AsSbI<sub>6</sub> (space group #146), atomically thin sheet, 1 ML | SevenNet-0+D3(BJ) (machine-learned potential) | cleavage energy 0.22 J/m2